DFT results

Sc-V-Ru compound Sc₃VRu₄ in P4/mmm, (110) slab, 4.4 Å film; DFT (PBEsol); vacuum work function: 3.20 eV
francium silver fluoride FrAgF₅ in C2/m, (100) slab, 8.9 Å film; r2SCAN meta-GGA; vacuum work function: 8.66 eV
cesium tungsten bromide Cs₂WBr₆ in Fm-3m, (110) slab, 11.2 Å film; DFT (PBEsol); vacuum work function: 4.37 eV
scandium nickel phosphide ScNi₂P₂ in I4/mmm, (100) slab, 7.4 Å film; r2SCAN+rVV10; vacuum work function: 4.34 eV
Sc-Bi compound Sc₅Bi in Cmmm, (010) slab, 20.9 Å film; DFT (PBEsol); vacuum work function: 3.55 eV
calcium lanthanum nitride Ca₅LaN₄ in C2/m, (010) slab, 5.4 Å film; DFT (PBEsol); vacuum work function: 2.35 eV
Y-Rh compound Y₃Rh in Pnma, (100) slab, 3.5 Å film; DFT (PBEsol); vacuum work function: 3.12 eV
Rh-Ni compound Rh₄Ni in I4/m, (100) slab, 8.8 Å film; r2SCAN meta-GGA; vacuum work function: 4.68 eV
Ti-Nb-Mo-Al compound TiNbMoAl in P4mm, (110) slab, 6.9 Å film; v2-sregTM; vacuum work function: 4.66 eV
lanthanum copper phosphide LaCu₂P₂ in P4/nmm, (100) slab, 8.4 Å film; vdW-DF2; vacuum work function: 4.27 eV
Sr-Ni-Cu compound Sr₂NiCu in R3m, (11-20) slab, 8.3 Å film; HISS; vacuum work function: 2.64 eV
Y-Sc-Ir compound YScIr in Pnma, (001) slab, 12.8 Å film; vdW-DF3-opt2; vacuum work function: 3.28 eV